Simulation summary

LAK on r2SCAN geometries predicts that a Zn atom (bonded to 4 O; to 5 O without the defect; 3.99 Å from the defect) at an O vacancy (charge 0; the missing O was bonded to 2 In, 1 Ga and 1 Zn; nearest metals Ga at 1.7 Å, Zn at 1.7 Å, In at 2.5 Å, In at 3.0 Å and Ga at 3.5 Å) in amorphous In-Ga-Zn oxide (In:Ga:Zn = 5:1:3) (remark: such values missed their lab check; a learned potential made the glass) has a ⁶⁷Zn quadrupolar coupling constant C_Q of 19.0 MHz. r2SCAN predicts that the aluminum-magnesium pair (Al_Si–Mg_Si) in quartz (SiO2) in P3221, #154 (charge -1, C1 symmetry, local vibrational mode: the only one, an asymmetric O-O-Si stretch, in a phonon gap) (remark: its lab check passed, but had no case like this; may lie within the host's longitudinal optical band) has a harmonic wavenumber ν̃ of 913 cm⁻¹ and a harmonic wavenumber after ¹⁶O → ¹⁸O isotopic substitution of the defect's oxygen of 883 cm⁻¹. r2SCAN gives Na3Cu4S4 in Pbam (r2SCAN structure, axes c < a < b) a ballistic-limit conductance per cross-sectional area, current crossing the (001) plane of 0.354 ×10¹⁵ S/m², a ballistic-limit conductance per cross-sectional area, current crossing the (100) plane of 0.0307 ×10¹⁵ S/m², a ballistic-limit conductance per cross-sectional area, current crossing the (010) plane of 0.0237 ×10¹⁵ S/m², a ballistic-limit conductance per cross-sectional area, current crossing the (110) plane of 0.0299 ×10¹⁵ S/m², a ballistic-limit conductance per cross-sectional area, current crossing the (101) plane of 0.315 ×10¹⁵ S/m² and a ballistic-limit conductance per cross-sectional area, current crossing the (011) plane of 0.343 ×10¹⁵ S/m². LAK on r2SCAN geometries predicts that a Ga atom (neighbours O at 1.82, 1.83, 1.85 and 1.85 Å; nearest metal Ga at 2.96 Å; 2.15 Å from the defect) at an O vacancy holding one H (charge 0; as H on metal; the missing O was bonded to 3 Ga; nearest metals Ga at 2.2 Å, Ga at 2.4 Å, Ga at 2.6 Å, Ga at 3.1 Å and Ga at 3.3 Å) in amorphous Ga2O3 (remark: a learned potential made the glass; this form is never the stable one in HSE06) has a s-channel spin population in the atom's projector augmented-wave sphere of -0.001 electrons, a p-orbital spin population in the atom's PAW sphere of -0.002 electrons and a d-projected spin population within the atomic PAW sphere of 0.000 electrons. RPBE//r2SCAN+rVV10 predicts that the reaction W(CO)6 → W(CO)5* + CO* (dissociative adsorption) on clean Ru(0001) (1.01 nm² supercell) (remark: not checked against measurements) has an E_ads of the unreacted molecule (negative = bound) of -0.80 eV, a reaction energy relative to the separated reactants of -1.28 eV and a ΔE_rxn from the separated reactants to the product, at the most favourable site found of -1.52 eV. CCSD(T)//ωB97X-D3(BJ) gives the gas-phase dissociative electron attachment e⁻ + PH(iPr) → P(iPr)⁻ + H (remark: not checked against measurements) a 0 K thermochemical threshold energy of 2.41 eV. r2SCAN+rVV10//rev-vdW-DF2 predicts that the HI* + O* -> OH* + I* step on the Mo(321) slab (remark: not checked against measurements) has a surface reaction energy ΔE, each adsorbate in its own cell of -1.90 eV. optB88-vdW//rev-vdW-DF2 predicts that CCCCC(a) → CCCC(a) + C(a) on a tetragonal WSi2(112) slab terminated by Si (remark: the same calculation in rev-vdW-DF2 missed its lab check; the surface itself rearranges; the saddle has no imaginary mode on a rigid slab) has an Ea from the adsorbed reactant of 1.75 eV.